DFT results

reaction TiBr4* + Si* → TiBr3* + SiBr* on Si-terminated C54-TiSi2(111) precovered with 8.8 Si per nm², 1.36 nm² cell by rev-vdW-DF2 => Ti-Br distance in the transition state (breaking bond) 2.66 Å, Br-Si distance in the transition state (forming bond) 2.79 Å, magnitude of the transition state's imaginary frequency (rigid slab) 61 cm-1, net Bader charge on the adsorbate in the transition state -0.24 e, zero-point correction to the forward barrier -0.01 eV